Computed values

## tetragonal Zr<sub>4</sub>GaGe [I422]
r2SCAN results
reflectance at 450 nm: 49 %
reflectance at 550 nm: 48 %
reflectance at 633 nm: 50 %
reflectance at 650 nm: 50 %